Simulation summary

We ran HSEsol on ZrGeO4 in I-4m2, #119 (+3% biaxial strain in the (110) plane) and found that its theoretical smallest direct gap is 4.788 eV.
We ran PBEsol on GaB3As2Sb2 in P3m1, #156 and found that its lattice constant a is 3.668 Å, its lattice constant c is 12.29 Å, its density is 5.747 g/cm³, its mean distance to the nearest neighbour is 2.177 Å, its shortest distance from Ga to its first shell of neighbours is 2.358 Å and its longest distance from Ga to its first shell of neighbours is 2.620 Å.